First-principles data

Task: estimate the HSE06 result for C on S's site in free-standing monolayer 2H-WS2 (remark: not checked against measurements).
Answer: formation energy when neutral (from graphite and α-S) 3.96 eV

Q: What does r2SCAN+rVV10 give for an adatom of I on free-standing monolayer 2H-MoS2 (remark: not checked against measurements)?
A: The charge-neutral formation energy relative to the elemental solid of I is 0.88 eV.